Calculated properties

1. MgScCu2 in P63/mmc: PET-OMat-S (machine-learned potential) lowest optical phonon at the zone centre (negative if imaginary) 96.72 cm⁻¹
2. Ba3SiS4O in R3m, on the lattice of Ba3GeS4O: DFT (PBEsol) lowest optical phonon at the zone centre (negative if imaginary) 34.68 cm⁻¹
3. MoNi in Pmma, shear strain of +2.25% between the [001] and [100] directions: HSE06 hybrid DFT lowest optical phonon at the zone centre (negative if imaginary) 51.13 cm⁻¹
4. Mg2Al2S2Se3 in P-3m1, -4.5% uniaxial strain along [1-100], other dimensions held: r²SCAN+D3(BJ) lowest optical phonon at the zone centre (negative if imaginary) 37.78 cm⁻¹